Computed values

Crystal & Symmetry & Case & Method & Remark & Result \\
\hline
cubic ZrTe$_{2}$ & Fd$\bar{3}$m, No. 227 & at the lattice parameters of TiTe$_{2}$ & PBEsol & - & lowest q = 0 optical phonon frequency ν$_{opt}$ (minus sign if imaginary) 63.65 cm⁻¹ \\
tetragonal La$_{4}$Ag$_{3}$Zn & P4/mmm, No. 123 & - & optB88-vdW & doubtful: it includes the strain energy of another functional's geometry & heat of formation -0.3 eV per atom \\
Al4P2AsSb & I-42m & - & r2SCAN & - & lowest q = 0 optical phonon frequency ν$_{opt}$ (minus sign if imaginary) 114.2 cm⁻¹; mean κ$_{lat}$ (T = 300 K) 39.40 W/m·K; in-plane (⊥ c) lattice thermal conductivity at 300 K 42.71 W/m·K; c-axis κ$_{lat}$ at 300 K 32.78 W/m·K; κ$_{l}$,avg (300 K, no isotope scattering) 40.21 W/m·K \\
cubic MgSnTe & F$\bar{4}$3m, No. 216 & - & PBEsol & - & mean atomic volume 31 Å³ per atom \\
tetragonal CaCu$_{2}$GaSi & I4mm, No. 107 & - & PBEsol & - & bulk modulus 89 GPa \\
monoclinic Gd$_{3}$Cu$_{2}$AgO$_{6}$ & C2/m, No. 12 & - & PBEsol+SOC & - & magnetization M 1.7 μB/atom \\
orthorhombic Tl$_{2}$SCl$_{6}$ & Immm, No. 71 & - & PET-MAD-S 1.6 (machine-learned potential) & - & heat of formation -0.7 eV per atom \\
cubic Mg$_{2}$Si & Fm$\bar{3}$m, No. 225 & +3% [001]/[110] shear strain & r2SCAN & - & mean NN distance 2.708 Å; shortest bond length from Si to its first coordination sphere 2.708 Å; largest Si–ligand distance in the first coordination shell 2.774 Å \\